First-principles data

Formula & Case & Theory & Remark & Cell volume times rms matrix element of the dopant potential between conduction states separated by 0.83 Å⁻¹ and lying 0.75 eV from the band edge [eV Å³] \\
\hline
F-43m InSb containing 2.3×10²⁰ cm⁻³ of Bi_Sb defects (1.56% of Sb sites) & periodic dopant array, charge state q = 0, cell fixed to the undoped r2SCAN+rVV10 lattice, no SOC & LAK on r2SCAN geometries & not checked against measurements & 27 \\